Simulation summary

Formula	Space group	Case	Method	Remark	Result
h-BN	P6<sub>3</sub>/mmc	substitutional C on the N site paired with the B vacancy, at the measured lattice, charge -1, spin 1/2, about C1 symmetry, nucleus: B with 2 N at 1.40 to 1.45 Å and 1 C at 1.56 Å, 1.56 Å from the atom with the most spin	DD-PBE0 on HSE06 geometries	a lower, rearranged state exists	¹¹B Fermi contact term A<sub>iso</sub> -17.5 MHz; axial part b of the boron-11 hyperfine tensor (where A∥ = a + 2b) 3.36 MHz; e²qQ/h for ¹¹B 4.01 MHz; ∫(ρ↑ − ρ↓) dV over the atom's Voronoi cell 0.070 electrons
GaN	-	substitutional Al on the Ga site paired with substitutional B on the Ga site, charge +1, spin 1/2, about Cs symmetry, nucleus: B with 3 N at 1.53 Å, part of the defect, 2.77 Å from the atom with the most spin	PBEsol on HSE06 geometries	-	¹¹B Fermi contact term A<sub>iso</sub> 1.02 MHz; axial part b of the boron-11 hyperfine tensor (where A∥ = a + 2b) 0.40 MHz; e²qQ/h for ¹¹B 3.37 MHz; ∫(ρ↑ − ρ↓) dV over the atom's Voronoi cell 0.000 electrons
AlN	-	substitutional B on the Al site paired with substitutional C on the N site, charge +2, spin 1/2, about Cs symmetry, nucleus: B with 2 N at 1.50 to 1.51 Å and 1 C at 1.54 Å, part of the defect, 1.54 Å from the atom with the most spin	PBEsol on HSE06 geometries	-	¹¹B Fermi contact term A<sub>iso</sub> -18.2 MHz; axial part b of the boron-11 hyperfine tensor (where A∥ = a + 2b) 1.78 MHz; e²qQ/h for ¹¹B 4.18 MHz; ∫(ρ↑ − ρ↓) dV over the atom's Voronoi cell -0.001 electrons
Si<sub>2</sub>N<sub>2</sub>O	Cmc2<sub>1</sub>	substitutional B on the Si site paired with substitutional C on the N site, charge -1, spin 1/2, about C1 symmetry, nucleus: B with 1 O at 1.49 Å, 2 N at 1.60 Å and 1 C at 1.63 Å, part of the defect, 1.63 Å from the atom with the most spin	r2SCAN on HSE06 geometries	in a test radical the isotropic part was over 25% off the all-electron value	¹¹B Fermi contact term A<sub>iso</sub> -25.9 MHz; axial part b of the boron-11 hyperfine tensor (where A∥ = a + 2b) 1.40 MHz
α-quartz SiO<sub>2</sub>	-	substitutional B on the Si site paired with Li at an interstitial site, charge +1, spin 1/2, about C1 symmetry, nucleus: B with 3 O at 1.35 to 1.41 Å, part of the defect, 2.49 Å from the atom with the most spin	PBEsol on HSE06 geometries	-	¹¹B Fermi contact term A<sub>iso</sub> -1.13 MHz; axial part b of the boron-11 hyperfine tensor (where A∥ = a + 2b) 0.85 MHz; e²qQ/h for ¹¹B 3.22 MHz; ∫(ρ↑ − ρ↓) dV over the atom's Voronoi cell -0.003 electrons
GaAs	-	substitutional B on the Ga site paired with Ga on the As site, charge -1, spin 1/2, about Cs symmetry, nucleus: B with 1 Ga at 2.12 Å and 3 As at 2.15 Å, part of the defect, 2.12 Å from the atom with the most spin	HSE06	in a test radical the isotropic part was over 25% off the all-electron value	¹¹B Fermi contact term A<sub>iso</sub> -9.61 MHz; axial part b of the boron-11 hyperfine tensor (where A∥ = a + 2b) -0.21 MHz